Simulation summary

1. 4H-SiC (P63mc) with a substitutional Mn concentration of 3.0×10²¹/cm³ (6.25% of C lattice sites), periodic array of neutral dopants, site beside 4 Si (hexagonal), at the undoped r2SCAN lattice, site symmetry m: DFT-r2SCAN (remark: not checked against measurements; another form is close in energy, and other methods may prefer it) average first-shell distance around manganese 2.198 angstrom, shortest Mn nearest-neighbor distance 2.065 angstrom, largest distance from Mn to a nearest neighbor 2.553 angstrom, magnitude of the Mn off-centring from the lattice site 1.02 angstrom, mag. moment/dopant 1 μ_B, average first-shell distance around the replaced atom in the undoped lattice 1.886 angstrom